Computed values

Sc2O3 [C2/m] was studied in rev-vdW-DF2 (remark: doubtful), where its mean electron effective mass equals 2.55 electron masses.

ZnCdS$_2$ [P3m1] (-0.5% biaxial strain parallel to (0001)) was studied in DFT-PBEsol, where its mean electron effective mass equals 0.14 electron masses.

GeSi$_4$C$_5$ [I-4m2] (uniaxial strain ∥ [110]: -1.2%) was studied in DFT (LDA), where its mean electron effective mass equals 0.29 electron masses.

GaIn$_3$O$_6$ [R3] was studied in mBJ, where its mean electron effective mass equals 0.27 electron masses.

Within DFT-PBE, AlGa$_5$N$_6$ [R3] (uniaxially strained by +1.6% along [0001], zero transverse strain) is found to have a mean electron effective mass of 0.18 electron masses.

Sc$_2$YLaO$_6$ [P-3m1] (+3% biaxial strain parallel to (10-10)) was studied in mBJ, where its mean electron effective mass equals 1.18 electron masses.

Within DFT (LDA), CsPbCl2Br [P4/mmm] is found to have a mean electron effective mass of 0.20 electron masses.

Cd$_3$Mg$_2$SeTe$_4$ [R3m] was studied in vdW-DF-cx, where its mean electron effective mass equals 0.11 electron masses.

Within DFT-r2SCAN, AlGa$_2$InSb$_4$ [Pmm2] is found to have a mean electron effective mass of 0.04 electron masses.

Within DFT-r2SCAN, Li4Br3Cl [Pm-3m] is found to have a mean electron effective mass of 0.40 electron masses.

Within DFT-PBE, TiSiC$_2$ [P-4m2] is found to have a mean electron effective mass of 0.51 electron masses.

Within RPBE, scheelite HfGeO$_4$ is found to have a mean electron effective mass of 0.72 electron masses.

Within DFT-PBEsol, Mg$_4$S$_3$Te [Pm] (uniaxial strain ∥ [010]: +0.75%) is found to have a mean electron effective mass of 0.23 electron masses.

Within DFT-PBEsol, GaAlSb2 [P3m1] (+1.5% uniaxial strain along [11-20]) (remark: doubtful: the gap is so narrow that the bands may be inverted) is found to have a mean electron effective mass of 0.04 electron masses.

Ti$_2$Ba$_3$O$_7$ [Fmm2] was studied in DFT-PBEsol, where its mean electron effective mass equals 0.83 electron masses.

AlCuSiO$_4$ [I2$_1$2$_1$2$_1$] (under 3 GPa pressure) was studied in optB88-vdW, where its mean electron effective mass equals 0.44 electron masses.

CuLi$_2$KO$_2$ [I4mm] was studied in AM05, where its mean electron effective mass equals 0.85 electron masses.

Within DFT-PBEsol, Zn$_3$Mg$_2$S$_5$ [R3m] (-3% biaxial strain parallel to (0001)) is found to have a mean electron effective mass of 0.20 electron masses.

Within LDA+SOC, NaAgCl2 [P4/mmm] is found to have a mean electron effective mass of 0.28 electron masses.

Pb2TiSnO6 [P4mm] was studied in DFT-PBE, where its mean electron effective mass equals 0.80 electron masses.

Within DFT-PBE, VTaLiNaO$_6$ [R3] (+2.4% biaxial strain parallel to (11-20)) (remark: doubtful) is found to have a mean electron effective mass of 1.89 electron masses.

Within DFT-PBE, alpha-HFeO$_2$ (+3% biaxial strain parallel to (010)) is found to have a mean electron effective mass of 2.21 electron masses.

AgScOS [I-4m2] was studied in DFT-PBE (remark: doubtful: the gap is so narrow that the bands may be inverted), where its mean electron effective mass equals 0.33 electron masses.

LuCsS$_2$O$_8$ [C2/m] was studied in PBE+D3, where its mean electron effective mass equals 0.56 electron masses.

Within DFT-PBEsol, ScInAl2S6 [R3] is found to have a mean electron effective mass of 0.88 electron masses.

Within r2SCAN+D3(BJ), B3P2As [I-4m2] (+0.5% uniaxial strain along [100]) is found to have a mean electron effective mass of 0.32 electron masses.

Within PBE+D3(BJ), Mo$_2$SSe$_3$ [P-6m2] (under biaxial strain of +1.5% in the (0001) plane, other dimensions fixed) is found to have a mean electron effective mass of 0.76 electron masses.

Within PBE+D3(BJ), WMo3S6Se2 [P3m1] is found to have a mean electron effective mass of 0.68 electron masses.

In the lab, TiBaO3 (P4mm) shows an electron mass of 6.5 m_e (n-type). Within WC, tetragonal TiBaO$_3$ (remark: doubtful) is found to have a mean electron effective mass of 0.64 electron masses.

Within DFT-r2SCAN, Ge$_3$Si$_3$N$_8$ [P31c] (+2% biaxial strain parallel to (0001)) is found to have a mean electron effective mass of 0.35 electron masses.

Within PBE+D3(BJ), WMo$_3$S$_8$ [Imm2] (under biaxial strain of +1.5% in the (010) plane, other dimensions fixed) (remark: doubtful) is found to have a mean electron effective mass of 0.64 electron masses.

Within GLLB-SC, AlGaO$_3$ [R3c] (under biaxial strain of +1.6% in the (0001) plane, other dimensions fixed) is found to have a mean electron effective mass of 0.36 electron masses.